Within r2SCAN+U, AlWO4 (C2/m, no. 12) is found to have a formation energy of -2.7 eV/atom.
Cs3MnCl4 (R-3m, no. 166) was studied in r2SCAN+U, where its formation energy equals -1.9 eV/atom.
Within r2SCAN+rVV10, NH4CoCl3 (P63, no. 173) is found to have a formation energy of -0.8 eV/atom.
Fe3CrO6 (C2, no. 5) was studied in r2SCAN+U, where its formation energy equals -1.8 eV/atom.
SrNiPt4Sb3 (Cmcm, no. 63) was studied in r2SCAN, where its formation energy equals -0.5 eV/atom.
Within r2SCAN, LuAgSb2 (P4/nmm, no. 129) is found to have a formation energy of -0.6 eV/atom.
Within r2SCAN, tetragonal BiCoO3 (P4mm) is found to have a formation energy of -1.3 eV/atom.
Within r2SCAN, Fe4BN5 (I-4, no. 82) is found to have a formation energy of -0.3 eV/atom.
Within r2SCAN, Y2Pt3Sn3 (P63/mcm, no. 193) (no spin) is found to have a formation energy of -0.9 eV/atom.
Within r2SCAN, NaPS3 (Cc, no. 9) is found to have a formation energy of -0.7 eV/atom.
Within PBE, Lu3O3(BO3) (P63/m, no. 176) is found to have a formation energy of -3.2 eV/atom.
Within r2SCAN, MgBe3V8O24 (P1, no. 1) is found to have a formation energy of -2.6 eV/atom.
TlAg3O3 (R-3c) was studied in r2SCAN, where its formation energy equals -0.3 eV/atom.
BaLa3PS4 (Cmc21, no. 36) was studied in PBE, where its formation energy equals -2.0 eV/atom.
silver bismuth ditelluride (P3m1, no. 156) was studied in PBEsol, where its formation energy equals -0.1 eV/atom.
tricesium arsenide (I4/m, no. 87) was studied in r2SCAN+rVV10, where its formation energy equals -0.4 eV/atom.
Within r2SCAN, CsFe(OH)F3 (Pnma, no. 62) is found to have a formation energy of -2.3 eV/atom.
Sn4As3 (R-3m, no. 166) was studied in PBE, where its formation energy equals -0.1 eV/atom.
Bi2InO4Cl (P4/mmm) was studied in r2SCAN+rVV10, where its formation energy equals -1.6 eV/atom.
Within r2SCAN, MnRhGa (P63/mmc, no. 194) is found to have a formation energy of -0.5 eV/atom.
LuAl (Pm-3m, no. 221) was studied in r2SCAN, where its formation energy equals -0.4 eV/atom.
TlAl2TeBr5 (Pm, no. 6) was studied in HSEsol, where its formation energy equals -1.1 eV/atom.
R-diniobium pentoxide was studied in r2SCAN+rVV10, where its formation energy equals -2.9 eV/atom. As measured, Nb2O5 (phase not stated) has a formation enthalpy of -1905.8 kJ/mol.
Within PBE, BaWSiN4 (I-4, no. 82) is found to have a formation energy of -0.9 eV/atom.
Ba2Ti2O5 (P4/mmm, no. 123) was studied in r2SCAN, where its formation energy equals -3.1 eV/atom.
MgAgAs-type DyPdSb was studied in PBE, where its formation energy equals -1.1 eV/atom.
Bi2Th3O8I2 (I4mm, no. 107) was studied in r2SCAN+rVV10, where its formation energy equals -2.9 eV/atom.
Within r2SCAN+rVV10, CsAgFeF6 (P41, no. 76) is found to have a formation energy of -2.3 eV/atom.
Rb3IrO4 (I4/mmm, no. 139) was studied in PBE, where its formation energy equals -1.2 eV/atom.
Within r2SCAN, LaRh2Ge2 (I4/mmm, no. 139) is found to have a formation energy of -1.0 eV/atom.
K(ClO3)(O2) (Cm, no. 8) was studied in r2SCAN, where its formation energy equals -0.3 eV/atom.
Within PBE, NdIr2B2 (Fddd) is found to have a formation energy of -0.7 eV/atom.